DFT results

Q: What does r2SCAN give for Ni_i in amorphous ZrO$_2$ (charge state +1, E$_F$ at midgap, averaged over the lowest-energy site of each cell) (remark: not checked against measurements; a learned potential made the glass)?
A: The solution energy (against bulk Ni) is 0.37 eV and the solution energy (against a free Ni atom) is -4.22 eV.

Task: estimate the HSE06 result for a gold substitutional on magnesium in orthorhombic ZnMgO$_2$ in Pmc2$_1$ (ordered alloy, chemical potentials referenced to the elemental phases) (remark: not converged with the cell's size; not checked against measurements).
Answer: formation energy with Fermi level at valence band top (charge +2) 5.72 eV

Q: What does r2SCAN ΔSCF on r2SCAN+rVV10 geometries give for a Ru atom (bonded to 6 C, and to 4 W of the surface) of intact adsorbed Ru(EtCp)2 on clean W(110) (coverage = 0.88/nm2) (remark: its lab check passed, but had no case like this; partly dissociated, with a bond stretched by over 18%; its calibration, in a metal, may not carry over; less sure for a transition metal in a compound)?
A: The core-level Ru 3d5/2 binding energy (from the Fermi level, calibrated to one measured line) is 279.99 eV.

Q: What does rev-vdW-DF2 give for the band of the O-H stretch of hydrogen-bonded OH bonded to Si (the higher in wavenumber of 2 such; one mode per cell) at the reacting site before the step Ge-O-H* + Hf(NMe2)4 → Ge-O-Hf(NMe2)3* + HNMe2 (earlier: GeCl4 binds at O-H and loses Cl as HCl, then H2O replaces the grafted group's Cl with OH, releasing HCl (three times)) on α-cristobalite SiO2(101) with 4.9 single silanols per nm² (1.6 nm² cell)?
A: The mean length of the stretching bonds is 0.984 Å.

Q: What does HISS give for Fe on Si's site near the interface of pseudomorphic Si0.75Ge0.25 on Si(001) (interface 1, 2.1 Å into Si$_{0.75}$Ge$_{0.25}$, 4×Si coordination) (remark: one site in one model)?
A: The effective correlation energy U (charge 0) is 0.33 eV and the effective correlation energy U (charge -1) is 0.67 eV.

Q: What does r2SCAN+rVV10//rev-vdW-DF2 give for the reaction CH3CH2I* → C2H5* + I* on Rh(111) precovered with 2.5 Me-amd per nm² (1.57 nm² cell, Me-amd: N,N'-dimethylacetamidinate) (remark: the same calculation in rev-vdW-DF2 missed its lab check on clean surfaces' barriers; the slab's lower magnetic state isn't used; the clean surface's cell may differ in width)?
A: The energy of the transition state less that on the clean surface, both relative to the gas is 0.24 eV.

Task: estimate the HSE06 result for C on B's site next to Mg on B's site in BN in F-43m (charge -1, spin 1/2, about C1 symmetry, nucleus: B with 4 N at 1.56 to 1.57 Å, 2.35 Å from the atom with the most spin) (remark: this charge is never the stable one).
Answer: quadrupole coupling eQVzz/h of ¹¹B -0.18 MHz, net spin on the atom (in its Voronoi cell) 0.018 electrons, net s spin on the atom (in its PAW sphere) 0.003 electrons and net p spin on the atom (in its PAW sphere) 0.006 electrons

Task: estimate the HSE06 result for Pd on Zr's site in HfZrO4 in P-1 (an ordered alloy, with the pure elements as reservoirs) (remark: a hybrid suits this metal reservoir poorly; not checked against measurements).
Answer: formation energy with Fermi level at valence band top (charge -4) 25.20 eV

Task: estimate the r2SCAN with HSE06 band edges result for Ta on Ga's site in Ga3AlP4 in P-43m (an ordered alloy) (remark: spin-orbit coupling matters here, and is left out; less sure for a partly filled d or f shell; a charge may not be stable).
Answer: transition level above valence band (0/-1) 2.19 eV and transition level below conduction band (0/-1) 0.10 eV

Q: What does r2SCAN on HSE06 geometries give for the silicon-hafnium pair (Si$_{Zr}$–Hf$_{Zr}$) in monoclinic ZrO$_2$ in P2$_1$/c (charge -1, spin 1/2, about C1 symmetry, nucleus: O with 3 Zr at 2.08 to 2.18 Å, 2.69 Å from the atom with the most spin) (remark: in a test radical the isotropic part was over 25% off the all-electron value)?
A: The isotropic ¹⁷O hyperfine coupling a is -27.1 MHz and the axial ¹⁷O hyperfine coupling b (A∥ = a + 2b) is -3.33 MHz.

Task: estimate the LAK on r2SCAN geometries result for an O atom (bonded to 1 In and 2 Zn; 1.55 Å from the defect) at interstitial H (charge -1; as a hydroxyl; nearest metals Zn at 2.4 Å, Zn at 2.6 Å, Zn at 2.7 Å, Zn at 2.9 Å and Zn at 3.0 Å) in indium zinc oxide (amorphous, 1 In per 5 Zn) (remark: such values missed their lab check; a learned potential made the glass; it may ionize in a larger cell; metals trap two of the electrons, and in HSE06 such forms are almost never as stable as charge +1).
Answer: quadrupole coupling C_Q of ¹⁷O 2.80 MHz

Q: What does r2SCAN+rVV10 give for Si(OEt)4 adsorbed on GaN(0001), with NH2 on three in four of the top Ga atoms and NH3 on the rest (associative (non-dissociative) adsorption at 0.95 nm⁻²) (remark: not checked against measurements; the slab has an unscreened polarization field)?
A: The adsorption energy (negative if bound) is -0.88 eV.

Q: What does PW6B95-D3(BJ)//ωB97X-D3(BJ) give for the gas-phase abstraction Sb(N(CH3)2)3 + H → Sb(CH3NCH2)(N(CH3)2)2 + H2?
A: The reaction enthalpy at 298 K is -62.4 kJ/mol.

Q: What does LAK on r2SCAN geometries give for MgZnO2 (Pmc21) with Hf on 3.12% of the Zn sites (6.6×10²⁰ cm⁻³) (ordered alloy, periodic array of neutral dopants, at the undoped r2SCAN lattice, no spin-orbit coupling) (remark: not checked against measurements; the conduction band edge is ill-defined)?
A: The shift on doping of the lowest level into which the conduction band edge splits is -0.235 eV, the spectral weight of the lowest level into which the conduction band edge splits is 76 %, the shift on doping of the second-lowest level into which the conduction band edge splits is 0.736 eV and the spectral weight of the second-lowest level into which the conduction band edge splits is 21 %.

Q: What does harmonic transition-state theory on rev-vdW-DF2 give for AlH(CH$_3$)$_2$* → Al(CH$_3$)$_2$* + H* on Rh-precovered Al/Rh-terminated RhAl(110) (15.8 Rh/nm²) (surface cell area 1.01 nm²) (remark: this method missed its lab check on clean surfaces' barriers; a bond is so stretched that an adsorbate may be little more than its pieces; a pose with a barely broken bond is lower; an adsorbed state may be short-lived; it may split as it lands)?
A: The log10 of the forward rate constant in s⁻¹ (200 °C) is 12.0, the log10 of the forward rate constant in s⁻¹ (300 °C) is 12.2 and the log10 of the forward rate constant in s⁻¹ (400 °C) is 12.4.

Task: estimate the DD-r2SCAN result for Ag on In's site in zinc-blende InP in F-43m (in its lowest form at each charge).
Answer: transition level above valence band (-1/-2) 0.70 eV, pressure coefficient of the transition level's height above the valence band (-1/-2) 9 meV/GPa and pressure coefficient of the transition level's depth below the conduction band (-1/-2) 79 meV/GPa

Task: estimate the DD-r2SCAN result for the oxygen-sulfur pair (O$_{i}$–S$_{Si}$) in diamond cubic Si (spin-polarized, total moment 0 μB at charge state +2 and 1 μB at charge state +1) (remark: other motions may carry the capture; the carrier moves to other atoms on the way, and a lower barrier may exist; such barriers missed their lab check, and real ones can be far lower).
Answer: Marcus capture barrier (electron capture at charge +2) 0.41 eV

Task: estimate the HSE06 result for C_O with added F near the a-SiO$_2$/a-InGaZnO$_4$ interface (distance from interface 1 into the amorphous InGaZnO$_4$: 1.7 Å) (remark: one site in one model; the passivant doesn't stay bonded at the defect; this method missed its lab check).
Answer: isotropic C-13 hyperfine coupling of the atom with the most spin (charge state 0) 131.9 MHz

Q: What does r2SCAN give for He trapped at a vacancy of Ni in Ni3Al in Pm-3m (He next to 4 Al and 8 Ni) (remark: run without spin, though r2SCAN would give the crystal moments)?
A: The shortest He-Al distance is 2.50 Å, the shortest He-Ni distance is 2.53 Å and the distance of He from the nearest ideal Ni site (a vacated one) is 0.00 Å.

Q: What does r2SCAN molecular dynamics give for one impact of a neutral 25 eV C atom on bare m-HfO$_2$($\bar{1}$11) surface (perpendicular impact, aimed 0.80 Å laterally from an O atom lying 1.2 Å beneath the top and 1.59 Å from a Hf atom 1.2 Å beneath the top, 0 K slab) (remark: one trajectory, not a mean)?
A: The greatest depth of the C (below the host's highest atom, negative above it) is 3.22 Å, the closest approach of the projectile to any Hf atom is 1.63 Å and the closest approach of the projectile to any O atom is 0.99 Å.

Task: estimate the PBEsol result for interstitial C at the (101) twin boundary in MnP-type NiSi (one solute atom per 1.01 nm²) (remark: not checked against measurements; the fracture surfaces are metastable; may depend strongly on the coverage).
Answer: Rice-Wang change in the work of separation per solute atom (negative if embrittling) (solute at its most stable site on either fracture surface) -1.18 eV

Task: estimate the harmonic transition-state theory on r2SCAN+rVV10//rev-vdW-DF2 result for the dissociation of adsorbed CH$_3$CH$_2$I into adsorbed CH$_2$CH$_2$I and H on O-precovered Mo(110) (10.7 O atoms per nm²) (surface cell area 1.12 nm²) (remark: the same calculation in rev-vdW-DF2 missed its lab check on clean surfaces' barriers; the layer has a lower arrangement that the search missed; the barrier may be too high, as the path starts above the reactants' lowest state; the layer rearranges into a higher form than its reference, and a lower one may exist; any barrier to entering the layer is left out; further bonds break past the saddle).
Answer: log10 of the reaction probability per collision from the gas (300 °C, if the layer doesn't block it) -2.8

Q: What does r2SCAN give for O on S's site next to Se on S's site in 2H-MoS2 in P63/mmc (2H polytype, at the measured lattice, charge 0, C1 symmetry, local vibrational mode: the 2nd highest of 4) (remark: may lie within the host's longitudinal optical band)?
A: The harmonic wavenumber is 495 cm-1.

Q: What does optB88-vdW//rev-vdW-DF2 give for the reaction Mo(N(CH3)2)4* → Mo(N(CH3)2)3* + N(CH3)2* on Si-terminated Mo5Si3(110) (remark: the same calculation in rev-vdW-DF2 missed its lab check; the barrier may be far too high, as the top wasn't joined to the reactant; no saddle, as the path falls straight to the products)?
A: The energy of the proposed path's top above the adsorbed reactant is 0.32 eV and the energy of the proposed path's top relative to the gas-phase reactant is -2.26 eV.